We ran HSE06 hybrid DFT on CuInP2Se6 in P-31c and found that its calculated minimum vertical gap between the valence and conduction bands is 1.27 eV. We ran r2SCAN meta-GGA on NiPO4 (nickel(III) phosphate) in P3121 and found that its calculated minimum vertical gap between the valence and conduction bands is 0.93 eV. We ran r2SCAN+rVV10 on B2EuF6O in P1 and found that its calculated minimum vertical gap between the valence and conduction bands is 2.56 eV. We ran HSE06 hybrid DFT on Ba2Lu2S5 in Cmc21 and found that its calculated minimum vertical gap between the valence and conduction bands is 2.38 eV. We ran HSE06 hybrid DFT on Cs3InSn4 in Cmcm and found that its calculated minimum vertical gap between the valence and conduction bands is 1.17 eV. When anti-Ruddlesden–Popper As2Ba4O is calculated with DFT (PBE), the calculated minimum vertical gap between the valence and conduction bands is 0.70 eV. When BaLa2O8Th2 in R-3m is calculated with HSE06 hybrid DFT, the calculated minimum vertical gap between the valence and conduction bands is 4.63 eV. When BeCrF4 in C2/c is calculated with r2SCANh, the calculated minimum vertical gap between the valence and conduction bands is 4.54 eV and the crystal density is 2.79 g/cm3.